We ran TASK on a Ga vacancy near the interface of a HfO2 layer on a GaAs(110) substrate (interface 2, lower (110) surface of GaAs adjoining HfO2: site 1.1 Å within GaAs, bonded to 3 As + 1 O) (remark: one site in one model; one charge is only metastable; the defect moves or rebonds away from this site; the same calculation in HSE06 missed its lab check) and found that its transition level above valence band of GaAs (+1/0) is -0.43 eV and its transition level above valence band of GaAs (0/-1) is -0.04 eV.